Computed values

diamond cubic Si (space group Fd-3m), interstitial Pt, charge +1, spin 1/2, about C2h symmetry, nucleus: Si with 4 Si at 2.34 to 2.36 Å, 2.34 Å from the atom with the most spin, mean of 2 alike; PBEsol on HSE06 geometries (remark: probably depends on the cell's size); net spin on the atom (in its Voronoi cell): 0.007 electrons
4H-SiC (space group P6$_3$mc), F–F complex (F$_\text{i}$–F$_\text{i}$), 4H polytype, charge -1, spin 1/2, about Cs symmetry, nucleus: Si with 4 C at 1.85 to 1.89 Å, 4.36 Å from the atom with the most spin, mean of 2 alike; PBEsol on HSE06 geometries (remark: this charge is never the stable one); net spin on the atom (in its Voronoi cell): 0.013 electrons
monoclinic Ga1 In1 O4 Zn1 (space group P2/m), P replacing O (PO), Ga and Zn ordered in rows, charge +2, spin 1/2, on the O site with 2 Ga and 2 Zn at a mean 2.03 Å, about C1 symmetry, nucleus: P with 1 O at 1.61 Å, 1 Zn at 2.30 Å and 2 Ga at 2.32 Å, part of the defect and with the most spin; PBEsol on HSE06 geometries (remark: this charge is never the stable one); net spin on the atom (in its Voronoi cell): 0.429 electrons
β-Si$_3$N$_4$, vacancy–O complex (V$_\text{Si}$–O$_\text{i}$), charge +3, spin 1/2, about C1 symmetry, nucleus: Si with 4 N at 1.72 to 1.83 Å, 2.74 Å from the atom with the most spin; r²SCAN on HSE06 geometries; net spin on the atom (in its Voronoi cell): 0.011 electrons
cubic Y2O3 (space group Ia-3), interstitial H, charge 0, spin 1/2, about C3 symmetry, nucleus: Y with 6 O at 2.25 to 2.33 Å, 4.2 Å from the atom with the most spin, mean of 3 alike; r²SCAN on HSE06 geometries (remark: this charge is never the stable one); net spin on the atom (in its Voronoi cell): 0.000 electrons
monoclinic HfO$_2$, Y replacing Hf (YHf), charge 0, spin 1/2, about C1 symmetry, nucleus: Y with 7 O at 2.16 to 2.37 Å, part of the defect, 2.37 Å from the atom with the most spin; PBEsol on HSE06 geometries (remark: a lower, rearranged state exists); net spin on the atom (in its Voronoi cell): -0.004 electrons
monoclinic ordered Hf$_{0.5}$Zr$_{0.5}$O$_2$ (space group Pc), Sb replacing Hf (SbHf), polar orthorhombic phase, Hf and Zr in alternate (001) planes, charge -2, spin 1/2, about C1 symmetry, nucleus: Hf with 7 O at 2.01 to 2.22 Å, 3.44 Å from the atom with the most spin; PBEsol on HSE06 geometries (remark: this charge is never the stable one; a lower, rearranged state exists); net spin on the atom (in its Voronoi cell): 0.018 electrons
monoclinic ZrO$_2$, Cl replacing O (ClO), charge 0, spin 1/2, on the O site with 3 Zr at a mean 2.09 Å, about C1 symmetry, nucleus: Zr with 7 O at 2.06 to 2.30 Å, 5.58 Å from the atom with the most spin; HSE06; net spin on the atom (in its Voronoi cell): 0.005 electrons; net s spin on the atom (in its PAW sphere): 0.001 electrons; net d spin on the atom (in its PAW sphere): 0.003 electrons
sinoite (Si$_2$N$_2$O), O–vacancy complex (ON–VSi), charge 0, spin 1/2, about C1 symmetry, nucleus: Si with 1 O at 1.62 Å and 3 N at 1.70 to 1.89 Å, 3.08 Å from the atom with the most spin; DD-PBE0 on HSE06 geometries; net spin on the atom (in its Voronoi cell): 0.017 electrons
rutile SnO$_2$, Al–vacancy complex (AlSn–VO), charge +2, spin 1/2, about Cs symmetry, nucleus: Sn with 6 O at 2.04 to 2.13 Å, 4.61 Å from the atom with the most spin, mean of 2 alike; HSE06; net spin on the atom (in its Voronoi cell): 0.000 electrons; net s spin on the atom (in its PAW sphere): -0.001 electrons; net d spin on the atom (in its PAW sphere): 0.001 electrons
α-quartz SiO2 (space group P3221), As on Si's site next to P on Si's site, charge -1, spin 1/2, about C1 symmetry, nucleus: P with 4 O at 1.45 to 1.57 Å, part of the defect, 3.87 Å from the atom with the most spin; r²SCAN on HSE06 geometries (remark: this charge is never the stable one); net spin on the atom (in its Voronoi cell): 0.005 electrons
α-Al2O3 (space group R-3c), Fe on Al's site, charge -2, spin 3/2, about C3 symmetry, nucleus: Fe with 6 O at 2.02 to 2.29 Å, part of the defect and with the most spin; HSE06; net spin on the atom (in its Voronoi cell): 2.814 electrons; net s spin on the atom (in its PAW sphere): 0.012 electrons; net p spin on the atom (in its PAW sphere): 0.022 electrons; net d spin on the atom (in its PAW sphere): 2.743 electrons